dissociative attachment (e + SF → S + F⁻, gas phase) | CCSD(T)//ωB97X-D3(BJ) (remark: not checked against measurements) | thermochemical threshold energy at 0 K 0.20 eV
gaseous BCl2(SMe) | PBE0-D3(BJ) | dipole moment 2.26 D | HOMO energy -7.77 eV | calculated HOMO-LUMO gap 6.55 eV | zero-point energy 120.8 kJ/mol | standard entropy at 298 K 346 J/(mol K) | harmonic wavenumber of the strongest infrared band 941 cm-1